Computed values

Calculations on In7Ni4Sb (space group #160) with DFT-PBE yield a mean atomic volume of 20 A^3/atom.

With DFT (LDA), we obtain for PtMn3 (space group Pm-3m) (remark: not the ground state; doubtful) a mean magnitude of the group velocity on the Fermi surface of 3.183 10⁵ m/s.

Calculations on GeSi3 (space group #156) (+2% biaxial strain in the (10-10) plane, other dimensions held) with GW (G₀W₀@PBE) yield a theoretical E_gap of 0.7 eV.

Calculations on SnHfSi2O8 (space group #119) (-1.5% biaxial strain in the (001) plane) with PBE0@PBE yield a theoretical min. direct gap of 5.734 eV.

Calculations on CuCo (space group #194) with DFT (LDA) yield a net magnetic moment μ of 0.8 μB per atom.

Calculations on AlGa2InSe4 (space group #156) (-1% biaxial strain in the (0001) plane) with PBE+D3(BJ) yield a cell parameter a of 3.782 Å, a lattice parameter c of 32.66 Å, a crystallographic density Dx of 4.903 g/cm3, a nearest-neighbor distance averaged over all atoms of 2.505 Å, a smallest first-neighbour distance of indium of 2.608 Å and a longest center-to-vertex distance in the In coordination polyhedron of 2.654 Å.

Calculations on Mo2ReTaP4 (space group #25) (-2% biaxial strain in the (001) plane) with DFT-PBE yield a theoretical E_gap of 0.0 eV.

With DFT-PBE, we obtain for Ti2CaBaO6 (space group #25) a mean atomic volume of 13 A^3/atom.

Calculations on RuSe2 (space group Pnnm) (on the lattice of FeSe2) with DFT-PBEsol yield a theoretical E_gap of 0.6 eV. In the lab, unstrained RuSe2 (Pa-3) shows a band gap of 0.9 eV.

With DFT (LDA), we obtain for an atomically thin sheet of CuSbBr4 a mh* (harmonic average over directions) of 0.900 mₑ.

With PBE+D3(BJ), we obtain for TaMoS4 (space group P-6m2) a cell parameter a of 3.227 Å, a lattice parameter c of 12.00 Å, a crystallographic density Dx of 6.217 g/cm3, a nearest-neighbor distance averaged over all atoms of 2.433 Å, a smallest first-neighbour distance of molybdenum of 2.415 Å and a longest center-to-vertex distance in the Mo coordination polyhedron of 2.415 Å.

With DFT-PBEsol, we obtain for Al4In2NSb5 (space group #156) a mean atomic volume of 28 A^3/atom.

With DFT-PBEsol, we obtain for Mg2TiSnO6 (space group R3) a static k value of 15.

With DFT-PBE, we obtain for an atomically thin sheet of InBi2SbTe6 (+0.5% biaxial strain in its plane) a nearest-neighbor distance averaged over all atoms of 3.027 Å, a z_max − z_min of the atomic positions of 7.417 Å, a smallest first-neighbour distance of bismuth of 3.028 Å and a longest center-to-vertex distance in the Bi coordination polyhedron of 3.298 Å.

With DFT-PBE, we obtain for AlGaSb2 (space group #115) a theoretical min. direct gap of 0.345 eV.

With WC, we obtain for Mg2BaP2 (space group #164) (+0.75% biaxial strain in the (0001) plane) a mh* (harmonic average over directions) of 0.323 mₑ, a strain energy of 0.883 meV per atom and a mean in-plane normal stress in the tension-positive convention of 0.843 GPa.